We ran r2SCAN on the polar Pca2₁ phase of ZrO2 with 6.25 cat.% La and compensating vacancies on 1.56% of O sites ((001) film, -3% biaxial strain, Zr30La2O63 SQS cell, single domain, axis 1 = long axis, axis 3 ∥ P (fluorite reference)) (remark: not checked against measurements) and found that its C44 is 83 GPa, its C55 is 87 GPa and its C66 is 127 GPa.
When polar orthorhombic (Pca21) HfO2 with Sn on 6.25% of the cation sites ((001) film at +2% biaxial strain, one quasi-random Hf30Sn2O64 cell, single domain, axis 1 the long one and 3 along the polarization as counted from fluorite) is calculated with LDA (remark: not checked against measurements), the C44 is 90 GPa, the C55 is 77 GPa and the C66 is 118 GPa.
When tin-doped Hf0.5Zr0.5O2 in the polar Pca2_1 phase, Sn on 12.5% of cation sites (cell and ions relaxed to zero stress, single Hf14Zr14Sn4O64 SQS cell, single-domain state, 1 along the long axis, 3 along P measured from the fluorite phase) is calculated with r²SCAN+rVV10 (remark: not checked against measurements), the C44 is 91 GPa, the C55 is 81 GPa and the C66 is 126 GPa.
When polar orthorhombic (Pca21) Hf0.5Zr0.5O2 ((011) film at +2% biaxial strain, one quasi-random Hf16Zr16O64 cell, single domain, axis 1 the long one and 3 along the polarization as counted from fluorite) is calculated with LDA (remark: not checked against measurements), the C44 is 89 GPa, the C55 is 83 GPa and the C66 is 125 GPa.
When Pca2_1 HfO2:Al with 6.25% Al on the cation sublattice and 1.56% compensating plus 3.12% uncompensated V_O on the O sublattice (cell and ions relaxed to zero stress, single Hf30Al2O61 SQS cell, single-domain state, 1 along the long axis, 3 along P measured from the fluorite phase) is calculated with LDA (remark: not checked against measurements), the C44 is 83 GPa, the C55 is 81 GPa and the C66 is 121 GPa.
We ran r²SCAN+rVV10 on germanium-doped ZrO2 in the polar Pca2_1 phase, Ge on 6.25% of cation sites ((001) film, 0% biaxial strain, Zr30Ge2O64 SQS cell, single domain, axis 1 = long axis, axis 3 ∥ P (fluorite reference)) (remark: not checked against measurements) and found that its C44 is 80 GPa, its C55 is 63 GPa and its C66 is 102 GPa.
When titanium-doped ZrO2 in the polar Pca2_1 phase, Ti on 6.25% of cation sites (cell and ions relaxed to zero stress, single Zr30Ti2O64 SQS cell, single-domain state, 1 along the long axis, 3 along P measured from the fluorite phase) is calculated with r²SCAN+rVV10 (remark: not checked against measurements), the C44 is 84 GPa, the C55 is 78 GPa and the C66 is 120 GPa.
We ran PBEsol on the polar Pca2₁ phase of ZrO2 with 3.12 cat.% Be and compensating vacancies on 1.56% of O sites ((111) film, -2% biaxial strain, Zr31BeO63 SQS cell, single domain, axis 1 = long axis, axis 3 ∥ P (fluorite reference)) (remark: not checked against measurements) and found that its C44 is 80 GPa, its C55 is 88 GPa and its C66 is 118 GPa.